Si–N bond cleavage in Si(CH3)2(NH2)-NHSiH3 (SiCN cluster model) by OH⁻ and N(CH3)4⁺ in aqueous solution, with 3 extra water molecules treated explicitly, 1 mol L⁻¹ preassembled etchant, via an associative pathway
functional: LC-ωPBE-D3(BJ)/SMD//B3LYP-D4
remark: this method missed its lab check; the change with temperature is unreliable; ωB97M-V's Si-N barriers are far below those from measured etch rates
common logarithm of the transition-state theory (TST) rate per bond per second with 1 molar pre-associated etchant at 80 °C: -1.4